Simulation summary

PBEsol ΔSCF on HSE06 geometries predicts that a Hf atom (bonded to 5 O at 1.94 to 2.35 Å; 1.9 Å from the defect's centre; 1.3 Å into the monoclinic HfO2 from the interface) at an O vacancy (charge -1; spin moment 1 μB; 2.5 Å into the monoclinic HfO2 from the interface) in a stack of m-phase HfO2(001) on an amorphous SiO2 layer (remark: atoms' shifts narrowly missed their lab check; one small model of the interface; the frozen core made Hf's shifts 21% too large in test molecules) has an initial-state Hf 4f binding energy shift relative to the same atom in the defect-free structure of -0.74 eV and a core-hole screening contribution to the Hf 4f shift with respect to the same atom in the absence of the defect of -0.74 eV.
PBEsol ΔSCF on HSE06 geometries gives a Hf atom (bonded to 6 O at 2.04 to 2.24 Å; 3.4 Å from the defect's centre; at the interface) at an O vacancy with added N (charge +3; spin moment 2 μB; 0.1 Å into the amorphous HfO2 from the interface) in a stack of bilayer of a-HfO2 on top of a-InGa3Zn2O8 (remark: atoms' shifts narrowly missed their lab check; one small model of the interface; includes a wider rearrangement of the stack; atoms move off their sites; the frozen core made Hf's shifts 21% too large in test molecules) an initial-state Hf 4f binding energy shift relative to the same atom in the defect-free structure of 0.77 eV and a core-hole screening contribution to the Hf 4f shift with respect to the same atom in the absence of the defect of -0.05 eV.